First-principles data

| crystal | space group | system | method | remark | result |
|---|---|---|---|---|---|
| TiTa3 | P4/mmm | neutral Ta vacancy (next to 8 Ta), 32-atom cell, Ti-rich | PET-OMAD-S (machine-learned potential) | - | ΔE_f 2.95 eV |
| VWGeSi3 | Amm2 | (010) surface, 4.5 Å film | r²SCAN | doubtful: the cells may be in different spin or electronic states, so their differences needn't come from the stated change | density of states within about 0.2 eV of the Fermi energy 0.885 states/eV per atom |
| beta-WP₂ | - | scandium dopant on a tungsten site (Sc_W), site fraction 1/12 | r²SCAN | - | a-axis lattice constant 3.213 angstrom; unit-cell parameter b 11.22 angstrom; lattice parameter c 4.995 angstrom; mean distance between the dopant and its 7 nearest neighbours 2.580 angstrom; relative variation of the volume per atom 1.475 % |
| ScSe2 | - | Zr substituting for Sc in a sheet, 1 in 12 | PBEsol | - | total spin magnetic moment of the cell 1 μB; maximum local spin moment 0.322 μB |
| Pd₈Al | I4/mmm | (001)-oriented surface, 7.7 Å slab | r2SCAN+D3(BJ)-ATM+SOC | doubtful: it includes the strain energy of another functional's geometry | surface formation energy 2.00 J/m^2 |
| HfZrPtS₆ | P3m1 | neutral vacant sulfur site (Va_S) (site 3 of 6), relative to the pure elements, supercell of 36 atoms | HSE06+D3(BJ) | doubtful: it includes the strain energy of another functional's geometry | ΔE_f 4.50 eV |
| BaIr2 | P4332 | - | r2SCAN+SOC | - | density of states within about 0.4 eV of the Fermi energy 0.573 states/eV per atom |
| MgHg₂STe₂ | Cm | neutral vacant mercury site (Va_Hg) (next to 2 S and 2 Te), 36-atom supercell | HSE06 | - | computed maximum bandgap in the neighbourhood of the Fermi energy 1.188 eV; computed E_gap (HOMO-LUMO) 1.188 eV |